Calculations on ordered Cs<sub>0.5</sub>K<sub>0.5</sub>OH (space group P2<sub>1</sub>) with the RPA on the volume (on r2SCAN's orbitals) yield a volume by the RPA of 16.43 Å³ per atom.
With r2SCAN+DMFT at 600 K with a fixed double counting, we obtain for Fe3 Ni2 (space group P4/mmm) a magnetic ions' share of the states at the poorer edge of the gap by DMFT, taken as 0 if there is no gap or a wide band sets it of 0.00 %.
With HSE06, we obtain for Al2 C3 N6 (space group R-3c) a theoretical band gap of 4.2 eV.
With r2SCANh, we obtain for As2 O6 Sr1 (space group P-31m) a theoretical band gap of 5.5 eV.
Calculations on Cd3 Ga2 Se6 (space group R3) with HSE06 yield a bulk modulus in HSE06 of 34.7 GPa, a shear modulus in HSE06 of 17 GPa and a Young's modulus in HSE06 of 43 GPa.
Calculations on MnTi2S6 (space group P-3m1) with r²SCAN yield a theoretical band gap of 0.2 eV.
With r²SCAN, we obtain for Fe1 Hf1 Sb1 (space group Pnma) a density of 10.90 g/cm³, an energy above competing phases of 117 meV/atom, a cohesive energy of 4.82 eV/atom and a states at Fermi level of 0.22 per eV per atom.
Calculations on ordered GaSb<sub>0.875</sub>P<sub>0.125</sub> (space group F-43m) with HSE06 yield a density of 5.39 g/cm³ and an energy above competing phases of 35 meV/atom.
Calculations on Ruddlesden-Popper Ba<sub>2</sub>ZrO<sub>4</sub> (space group I4/mmm) with r²SCAN yield a net magnetic moment of 0.0 μB/atom.
Calculations on Mn2 Ra1 Sb2 (space group P-3m1) with HSE06 yield a theoretical least direct gap of 1.55 eV.
Calculations on O7 Sr3 Ti1 V1 (space group I4mm) with r2SCAN+U yield a bulk modulus of 149 GPa.
With HSE06, we obtain for Ag2 As1 Cu1 Se4 (space group I-4) a theoretical least direct gap of 0.41 eV and a theoretical band gap with spin-orbit coupling of 0.35 eV.
With HSE06, we obtain for Na2HgGeSe4 (space group I-4) a theoretical least direct gap of 2.15 eV.
Calculations on Ba2ZnTeO6 (space group Fm-3m) with r²SCAN yield a net magnetic moment of 0.0 μB/atom.
Calculations on N5 O1 Ti6 (10-1) (space group C2/m) with r²SCAN yield a surface energy of 1.5 J/m2.
With r²SCAN, we obtain for B6 Rh9 Tb2 (space group P6/mmm) a shear modulus of 109 GPa and a Young's modulus of 281 GPa.
Calculations on chalcopyrite ZnSiP2 (space group I-42d) with the relaxation of a second structure type (r2SCAN) yield a theoretical functional's gap in the α-NaFeO2-type form of 0.00 eV.
Calculations on Ag1 F4 Li1 (101) (space group C2/c) with r²SCAN yield a surface energy of 0.4 J/m2.
Calculations on O5 Si1 Sr3 (space group I4/mcm) with diffusion Monte Carlo on cohesion (with LDA's fixed nodes) yield a cohesive energy by diffusion Monte Carlo of 5.89 eV per atom.
Calculations on Al1 F4 Rb1 (space group P4/mbm) with diffusion Monte Carlo on cohesion (with LDA's fixed nodes) yield a cohesive energy by diffusion Monte Carlo of 5.03 eV per atom.
Calculations on Bi12 O20 Zr1 (space group I23) with r²SCAN yield a net magnetic moment of 0.0 μB/atom.
With HSE06, we obtain for O6 V1 Y3 (space group Cmc2<sub>1</sub>) a volume of 13 Å³/atom.
With r²SCAN, we obtain for the (001) surface of Li3MoO4 (space group Pmmn) a work function of 3.0 eV.
With the RPA on formation and cohesion (on r2SCAN's orbitals), we obtain for Bi2 Mn1 Ti4 (space group I4/mcm) a cohesive energy by the RPA of 3.95 eV per atom.
With r²SCAN, we obtain for Si1 Ta2 V3 (space group P6<sub>3</sub>/mmc) a shear modulus of 76 GPa and a Young's modulus of 203 GPa.
Calculations on Co1 Fe3 (310) (space group P4/mmm) with r²SCAN yield a surface energy of 2.8 J/m2.
Calculations on Cr1 Fe5 O24 P6 (space group R3) with r2SCAN+U yield a shear modulus of 61 GPa and a Young's modulus of 162 GPa.
Calculations on MgB3O3(OH)5·5H2O (space group P-1) with r2SCAN+rVV10 yield a density of 1.94 g/cm³, an energy above competing phases of -3 meV/atom and a cohesive energy of 4.49 eV/atom. As measured, MgB3O3(OH)5·5H2O (P-1) has a density of 1.86 g/cm³ (kurnakovite).
With PBEsol+DMFT at 600 K with a fixed double counting, paramagnetic, we obtain for cubic Laves phase YNi<sub>2</sub> a paramagnet's gap by DMFT of 0.0 eV, a mass enhancement by DMFT of 1.22, an electronic heat capacity coefficient γ by DMFT, per formula unit of 3.1 mJ/(mol K²), a largest instantaneous local moment along one axis by DMFT of 1.02 μB and a paramagnet's largest lasting local moment along one axis by DMFT of 0.00 μB.
Calculations on C2 Hf1 Zr2 (11-1) (space group C2/c) with r²SCAN yield a work function of 3.4 eV.
Calculations on NbNi3 (space group Pmmn) with linear response in PBEsol yield an electron-phonon coupling λ of 0.26.
Calculations on scheelite-type AgTcO4 (space group I41/a) with r²SCAN yield a net magnetic moment of 0.0 μB/atom.